transition-state theory on optB88-vdW//r²SCAN+rVV10 predicts that the reaction pyrrole → C4H4N* + H* (by C-H scission) on bare Mo(110) (1.12 nm² cell, gas at 10 Pa) (remark: r2SCAN+rVV10 missed its lab check on sticking probabilities; assumes that the H is carried off) has a log10 of the site-normalised net rate (s⁻¹) at 150 °C, parallel reactions not considered of 4.2, a log10 of the site-normalised net rate (s⁻¹) at 250 °C, parallel reactions not considered of 4.4, a log10 of the site-normalised net rate (s⁻¹) at 350 °C, parallel reactions not considered of 4.4 and a log10 of the site-normalised net rate (s⁻¹) at 450 °C, parallel reactions not considered of 4.4.
transition-state theory on optB88-vdW//r²SCAN+rVV10 predicts that the reaction [C4H7O2]* + MoO2Cl2 → Cl* + [C4H7O2]MoO2Cl* at a full inhibitor layer of butanoic acid (bound by nPrCOOH + OH* → C4H7O2* + H2O; 4.5 per nm²) on amorphous Al₂O₃ with 7.2 OH per 100 Å² of surface (1.11 nm² periodic slab, gas held at 10 Pa) (remark: not checked against measurements; an unconfirmed saddle; in the adsorbed product the ligand only bridges to the surface; one patch of a glass that a learned potential made; the product can fall back, so it assumes a further step that takes 1 s; the slab has a lower form; with estimated vibrations) has a log10 of the site-normalised net rate (s⁻¹) at 250 °C, parallel reactions not considered of -18.3, a log10 of the site-normalised net rate (s⁻¹) at 400 °C, parallel reactions not considered of -17.2 and a log10 of the site-normalised net rate (s⁻¹) at 550 °C, parallel reactions not considered of -16.5.
transition-state theory on r²SCAN+rVV10 predicts that the reaction [C4H7O2]* + MoCl5 → Cl* + [C4H7O2]MoCl4 at a full inhibitor layer of butanoic acid (bound by nPrCOOH + OH* → C4H7O2* + H2O; 3.4 per nm²) on amorphous SiO₂ with 4.1 OH per 100 Å² of surface (1.45 nm² periodic slab, gas held at 10 Pa) (remark: not checked against measurements; an unconfirmed saddle; one patch of a glass that a learned potential made; the separated products may be too high; the slab has a lower form; with estimated vibrations) has a log10 of the site-normalised net rate (s⁻¹) at 250 °C, parallel reactions not considered of -7.4, a log10 of the site-normalised net rate (s⁻¹) at 400 °C, parallel reactions not considered of -5.9 and a log10 of the site-normalised net rate (s⁻¹) at 550 °C, parallel reactions not considered of -4.9.
transition-state theory on optB88-vdW//r²SCAN+rVV10 gives the reaction Ta(NtBu)(NMe2)3 → C10H26N4Ta* + H* (by C-H scission; Ta(NtBu)(NMe2)3 = (tert-butylimido)tris(dimethylamido)tantalum) at a full inhibitor layer of butanethiol (bound by BuSH → C4H9* + S* + ½ H2; 2.7 per nm²), less one molecule per cell, on bare W(110) (1.48 nm² cell, gas at 10 Pa) (remark: not checked against measurements; an unconfirmed saddle; assumes that the H is carried off; the inhibitors move aside, over an unknown barrier; with estimated vibrations) a log10 of the site-normalised net rate (s⁻¹) at 150 °C, parallel reactions not considered of -3.0, a log10 of the site-normalised net rate (s⁻¹) at 250 °C, parallel reactions not considered of -3.7 and a log10 of the site-normalised net rate (s⁻¹) at 350 °C, parallel reactions not considered of -4.2.
transition-state theory on optB88-vdW//r²SCAN+rVV10 predicts that the reaction C2H5S* + H2O → EtSH + OH* at a full inhibitor layer of ethanethiol (bound by EtSH → C2H5S* + ½ H2; 6.3 per nm²) on bare Ru(0001) (1.57 nm² cell, gas at 10 Pa) (remark: r2SCAN+rVV10 missed its lab check on layers' densities and losses; no saddle was found; the loss may only thin the layer) has a log10 of the site-normalised net rate (s⁻¹) at 150 °C, parallel reactions not considered of -7.9, a log10 of the site-normalised net rate (s⁻¹) at 250 °C, parallel reactions not considered of -6.2, a log10 of the site-normalised net rate (s⁻¹) at 350 °C, parallel reactions not considered of -4.9 and a log10 of the site-normalised net rate (s⁻¹) at 450 °C, parallel reactions not considered of -4.0.
transition-state theory on rev-vdW-DF2//r²SCAN+rVV10 gives the reaction [C4H10O3Si]H* + Hf(NMe2)4 → [C4H10O3Si]Hf(NMe2)3* + HNMe2 (Hf(NMe2)4 = tetrakis(dimethylamido)hafnium) at a full inhibitor layer of butyltrihydroxysilane (bound by Si(nBu)(OH)3 + NH2* → SiC4H11O3* + NH3; 3.4 per nm²) on amorphous Si₃N₄ surface with 4.3 NH₂ nm⁻² and 4.3 NH nm⁻² (1.16 nm² periodic slab, gas held at 10 Pa) (remark: not checked against measurements; its edge-sharing tetrahedra may be unusually reactive; one patch of a glass that a learned potential made; the slab has a lower form; with estimated vibrations) a log10 of the site-normalised net rate (s⁻¹) at 150 °C, parallel reactions not considered of -7.9, a log10 of the site-normalised net rate (s⁻¹) at 250 °C, parallel reactions not considered of -7.7 and a log10 of the site-normalised net rate (s⁻¹) at 350 °C, parallel reactions not considered of -7.5.
transition-state theory on r²SCAN+rVV10 gives the reaction HfCl4 → HfCl3* + Cl* at a full inhibitor layer of pyridine (bound by pyridine → C5H4N* + ½ H2; 4.5 per nm²), less one molecule per cell, on bare TiN(100) (1.78 nm² cell, gas at 10 Pa) (remark: not checked against measurements; an unconfirmed saddle; other bonds change too; the product can fall back, so it assumes a further step that takes 1 s; with estimated vibrations) a log10 of the site-normalised net rate (s⁻¹) at 150 °C, parallel reactions not considered of -2.6, a log10 of the site-normalised net rate (s⁻¹) at 250 °C, parallel reactions not considered of -4.5 and a log10 of the site-normalised net rate (s⁻¹) at 350 °C, parallel reactions not considered of -5.9.
transition-state theory on optB88-vdW//r²SCAN+rVV10 gives the reaction RuO4 → RuO3* + O* at a full inhibitor layer of hexafluoroacetylacetone (enol) (bound by Hhfac → C5HO2F6* + ½ H2; 2.7 per nm²), less one molecule per cell, on clean Cu(111) (1.48 nm² periodic slab, gas held at 10 Pa) (remark: not checked against measurements; an unconfirmed saddle; the inhibitors move aside, over an unknown barrier; the product can fall back, so it assumes a further step that takes 1 s; with estimated vibrations) a log10 of the site-normalised net rate (s⁻¹) at 150 °C, parallel reactions not considered of -6.2, a log10 of the site-normalised net rate (s⁻¹) at 250 °C, parallel reactions not considered of -4.9 and a log10 of the site-normalised net rate (s⁻¹) at 350 °C, parallel reactions not considered of -4.0.
transition-state theory on rev-vdW-DF2//r²SCAN+rVV10 predicts that the reaction MoOF4 → MoOF3* + F* on wz-CoO(0001) with 5.7 bridging OH nm⁻², as a model of the native oxide on cobalt (1.40 nm² periodic slab, gas held at 10 Pa) (remark: this method missed its lab check on sticking probabilities; a higher saddle may lie on the way; includes a rearrangement of the surface; other bonds change too; the product can fall back, so it assumes a further step that takes 1 s; this method nearly closes the oxide's gap) has a log10 of the site-normalised net rate (s⁻¹) at 150 °C, parallel reactions not considered of -1.2, a log10 of the site-normalised net rate (s⁻¹) at 250 °C, parallel reactions not considered of -0.9, a log10 of the site-normalised net rate (s⁻¹) at 350 °C, parallel reactions not considered of -0.7 and a log10 of the site-normalised net rate (s⁻¹) at 450 °C, parallel reactions not considered of -0.5.
transition-state theory on HSE06-D3(BJ)//r²SCAN+rVV10 gives the reaction [C6H6N]* + Hf(NMe2)4 → NMe2* + [C6H6N]Hf(NMe2)3 (Hf(NMe2)4 = tetrakis(dimethylamido)hafnium) at a full inhibitor layer of aniline (bound by aniline + OH* → C6H6N* + H2O; 4.2 per nm²), less one molecule per cell, on Cu2O(100) with 5.6 bridging OH per nm² (a model of copper's native oxide) (1.43 nm² cell, gas at 10 Pa) (remark: not checked against measurements; a higher saddle may lie on the way; an unconfirmed saddle; in the adsorbed product the ligand only bridges to the surface; the separated products may be too high; with estimated vibrations) a log10 of the site-normalised net rate (s⁻¹) at 150 °C, parallel reactions not considered of -30.2, a log10 of the site-normalised net rate (s⁻¹) at 250 °C, parallel reactions not considered of -25.7 and a log10 of the site-normalised net rate (s⁻¹) at 350 °C, parallel reactions not considered of -22.6.
transition-state theory on optB88-vdW//r²SCAN+rVV10 gives the reaction O-[C3H9Si]* + HfCl4 → O-HfCl3* + [C3H9Si]Cl at a full inhibitor layer of (dimethylamino)trimethylsilane (bound by SiMe3(NMe2) + H* → SiC3H9* + C2H7N; 2.7 per nm²), less one molecule per cell, on amorphous MoO₃ with an OH density of 4.1 nm⁻², as a model of native Mo oxide (1.46 nm² periodic slab, gas held at 10 Pa) (remark: not checked against measurements; one patch of a glass that a learned potential made; with estimated vibrations) a log10 of the site-normalised net rate (s⁻¹) at 150 °C, parallel reactions not considered of -8.0, a log10 of the site-normalised net rate (s⁻¹) at 250 °C, parallel reactions not considered of -5.1 and a log10 of the site-normalised net rate (s⁻¹) at 350 °C, parallel reactions not considered of -4.3.
transition-state theory on r²SCAN+rVV10 gives the reaction Hf(NMe2)4 → C8H23HfN4* + H* (by C-H scission; Hf(NMe2)4 = tetrakis(dimethylamido)hafnium) at a full inhibitor layer of pyridine (bound by pyridine → C5H4N* + H*; 3.8 per nm²), less one molecule per cell, on clean (001) surface of C54-TiSi₂ (1.57 nm² periodic slab, gas held at 10 Pa) (remark: not checked against measurements; assumes that the H is carried off; from a constrained structure, not a true saddle; its electronic state is in doubt; the slab has a lower form; with estimated vibrations) a log10 of the site-normalised net rate (s⁻¹) at 150 °C, parallel reactions not considered of -17.7, a log10 of the site-normalised net rate (s⁻¹) at 250 °C, parallel reactions not considered of -15.7 and a log10 of the site-normalised net rate (s⁻¹) at 350 °C, parallel reactions not considered of -14.3.
transition-state theory on optB88-vdW//r²SCAN+rVV10 predicts that the reaction PH2(tBu) → PH(tBu)* + H* (PH2(tBu) = (tert-butyl)phosphine) on bare Si0.5Ge0.5(100), with buckled dimers (p(2×2)) (1.22 nm² cell, gas at 10 Pa) (remark: r2SCAN+rVV10 missed its lab check on sticking probabilities; a lower path may exist; one random arrangement of the alloy; the product can fall back, so it assumes a further step that takes 1 s) has a log10 of the site-normalised net rate (s⁻¹) at 150 °C, parallel reactions not considered of 1.8, a log10 of the site-normalised net rate (s⁻¹) at 250 °C, parallel reactions not considered of 1.4, a log10 of the site-normalised net rate (s⁻¹) at 350 °C, parallel reactions not considered of 0.2 and a log10 of the site-normalised net rate (s⁻¹) at 450 °C, parallel reactions not considered of -1.6.
transition-state theory on rev-vdW-DF2//r²SCAN+rVV10 predicts that the reaction AcOH → OAc* + H* (by O-H scission; AcOH = acetic acid) on clean Pt(111) (1.07 nm² periodic slab, gas held at 10 Pa) (remark: this method missed its lab check on sticking probabilities; assumes that the H is carried off; its electronic state is in doubt) has a log10 of the site-normalised net rate (s⁻¹) at 150 °C, parallel reactions not considered of 1.7, a log10 of the site-normalised net rate (s⁻¹) at 250 °C, parallel reactions not considered of 1.4, a log10 of the site-normalised net rate (s⁻¹) at 350 °C, parallel reactions not considered of 1.2 and a log10 of the site-normalised net rate (s⁻¹) at 450 °C, parallel reactions not considered of 1.1.
transition-state theory on r²SCAN+rVV10 predicts that the reaction [C2H3O2]* + MoCl5 → Cl* + [C2H3O2]MoCl4* at a full inhibitor layer of acetic acid (bound by AcOH → C2H3O2* + ½ H2; 6.8 per nm²), less one molecule per cell, on bare Co(0001) (1.47 nm² cell, gas at 10 Pa) (remark: not checked against measurements; from a constrained structure, not a true saddle; the adsorbed precursor is ionized, so this holds only at about one per cell; the product can fall back, so it assumes a further step that takes 1 s; the rate leaves out the wait in a deeper state, so may be far too fast; the top may be a constrained point on the way into the layer; with estimated vibrations) has a log10 of the site-normalised net rate (s⁻¹) at 250 °C, parallel reactions not considered of 3.6, a log10 of the site-normalised net rate (s⁻¹) at 400 °C, parallel reactions not considered of 2.5 and a log10 of the site-normalised net rate (s⁻¹) at 550 °C, parallel reactions not considered of 0.0.